DFT results

With HISS, we obtain for the complex of S with a Si dangling bond (three Si neighbors) in the vicinity of the Si(001)/HfO₂ interface (in the silicon, 0.6 Å away from interface 1 with HfO₂, top (001) face) (remark: one site in one model; the site was built around H, so may be tight; a lower structure may be missing; the passivant also bonds to other atoms; the defect moves or rebonds away from this site; not checked against measurements) a passivation reaction energy (negative if exothermic) exchanging atoms with orthorhombic S8 (Fermi level at mid-gap of Si) of -1.25 eV and a passivation reaction energy (negative if exothermic) from H2S, releasing H2 (Fermi level at mid-gap of Si) of -0.75 eV.
Calculations on a Si dangling bond with O_3 back-bonding and an added S, near the SiO₂-on-Si(110) interface (4.3 Å into the a-SiO₂ from interface 2) with r2SCAN (remark: one site in one model; the site was built around H, so may be tight; a lower structure may be missing; not checked against measurements) yield a passivation reaction energy (negative if exothermic) exchanging atoms with orthorhombic S8 (Fermi level at mid-gap of Si) of -0.62 eV and a passivation reaction energy (negative if exothermic) from H2S, releasing H2 (Fermi level at mid-gap of Si) of -0.34 eV.